- CaSc2Cu9 [C2/m], neutral Sc-on-Cu antisite (site 3 of 3), 36-atom cell: DFT-PBEsol (remark: doubtful: the k-mesh, or the interpolation on it, may be too coarse) mean density of states in a window of roughly ±0.4 eV centred on E$_{F}$ 0.627 states/eV per atom